DFT results

When MgCuZn (Imma) is calculated with r²SCAN, the magnetic moment is 0.00 μ_B/atom.

We ran r²SCAN+U on SrFeO4 (P21/c) and found that its magnetic moment is 0.00 μ_B/atom.

We ran r²SCAN on Rb2Lu2Ti3O10 (Pc) and found that its magnetic moment is 0.00 μ_B/atom.

We ran r²SCAN on MoFeAs2 (P21/m) and found that its magnetic moment is 0.00 μ_B/atom.

When TiTaO4 (P21) is calculated with SCAN (remark: the magnetic order is undecided), the magnetic moment is 0.17 μ_B/atom.

When Na2SrIn2O5 (C2/m) is calculated with r²SCAN, the magnetic moment is 0.00 μ_B/atom.

When LiCl·H2O (Cmcm) is calculated with r²SCAN+rVV10, the magnetic moment is 0.00 μ_B/atom.

We ran r²SCAN+rVV10 on LiMg3InO5 (Cm) and found that its magnetic moment is 0.00 μ_B/atom.

When GdGe17Si6O47F (P1) is calculated with r²SCAN (remark: the magnetic order is undecided), the magnetic moment is 0.10 μ_B/atom.

We ran r²SCAN on Ac3GeSe2 (Immm) and found that its magnetic moment is 0.00 μ_B/atom.

We ran r²SCAN on LiGaSi2O6 (P21/c) and found that its magnetic moment is 0.00 μ_B/atom.

We ran r²SCAN on NiAs-type TiSb (remark: the magnetic order is undecided) and found that its magnetic moment is 0.00 μ_B/atom.